Calculated properties

barium diazide in Fddd, no. 70 / PBEsol / static k value 6.7 [experiment: BaN6 (P21/m): static permittivity = 7.7]
TaCu3S2Te2 in Cmm2, no. 35 / PBEsol / static k value 8.6
BaSrSc2Te6 in Cm / r2SCAN / static k value 16.0
IrRbKCsH6 in F-43m, no. 216 / r²SCAN+D3(BJ)-ATM / static k value 8.2
ThHfCl8 in I-4m2, no. 119, +1.5% biaxial strain parallel to (110), zero out-of-plane strain / PBEsol / static k value 13.6
Sr2ZnO3 in Pnma, +2% biaxial strain in the (100) plane, other dimensions held / r2SCAN / static k value 14.8
Mg4Te2SSe in Pmm2, no. 25 / PBEsol / static k value 7.7
ZnLuPO in R-3m, no. 166 / PBEsol (remark: doubtful) / static k value 18.8
CdRb2F2Br2 in I4/mmm, no. 139 / r²SCAN+D3(BJ) / static k value 6.1
BaCaTe2 in P4/mmm / r²SCAN+D3(BJ) / static k value 16.5
CdBeGeSO3 in P1, no. 1 / PBEsol / static k value 10.1
OsRbCsO4 in I-4, no. 82 / r2SCAN / static k value 4.8
GaAl4N3O3 in Pmm2, no. 25 / r2SCAN / static k value 6.9
BaSr5S2Se4 in C2/m / PBEsol / static k value 12.1
CaCdO2 in P3121 / PBEsol / static k value 14.5
Ag2BaSiS4 in I222, no. 23 / PBEsol (remark: doubtful) / static k value 12.1
Ga2ZnSTe2Se in P1, no. 1, -1.6% biaxial strain parallel to (100) / PBEsol (remark: doubtful) / static k value 12.3
Mg2Si2GeO8 in C2 / r2SCAN / static k value 9.3
Ag2BeGeS4 in I-4, no. 82 / r2SCAN / static k value 9.1
Al4SrS7 in C2/c, no. 15, -1% uniaxial strain parallel to [010] / r2SCAN / static k value 9.0
CaC4S4 in I41/amd / PBEsol / static k value 9.3
IrNaRbCsCl6 in F-43m, no. 216 / PBEsol / static k value 7.9
rock-salt strontium monoxide / r2SCAN / static k value 17.0 [experiment: static permittivity = 13]
InScK2O4 in P2/m, no. 10 / r²SCAN+D3(BJ) / static k value 12.7